Ti4NbGa3 [I4/mmm], (100) surface, 10.9 Å film
functional: r2SCAN+SOC
E_vac − EF: 4.55 eV

Li2TlMnBr6 [P-1], (100) surface, 20.8 Å film
functional: DFT (r2SCAN)
E_vac − EF: 6.14 eV

Ca2MgAg3 [P-3m1], (10-10) facet, 8.7 Å film
functional: BEEF-vdW
E_vac − EF: 3.39 eV

Cu3Au-type Pt3Sn, (311) facet, 4.8 Å film
functional: vdW-DF2
E_vac − EF: 5.22 eV

Zr4GaSnC2 [P-6m2], (11-20) facet, 8.3 Å film
functional: hybrid DFT (HSE06)
E_vac − EF: 3.15 eV

Pd7In3 [C2/m], (110) surface, 7.8 Å film
functional: DFT-LDA
E_vac − EF: 4.89 eV

ThPd2Ge2, (100) film, about 8 Å thick, with Sn for the outermost Ge
functional: DFT (r2SCAN)
E_vac − EF: 4.25 eV

Ti5Fe4Ga [P4/mmm], (101) surface, 11.5 Å film
functional: DFT (PBEsol)
E_vac − EF: 3.96 eV

UIr3 [Pm-3m], (111) surface, 4.6 Å film
functional: HSEsol
E_vac − EF: 4.08 eV

W2N3, S_N center (3-fold site) in a sheet, 1 in 21
functional: DFT-LDA
remark: doubtful
E_vac − EF: 7.25 eV

BaGeAs [P-6m2], (11-20) facet, 13.7 Å film
functional: DFT (PBEsol)
E_vac − EF: 3.30 eV

HfIn2, (001)-oriented slab, about 13 Å thick, with Zn for the outermost In
functional: hybrid DFT (HSE06)
E_vac − EF: 3.95 eV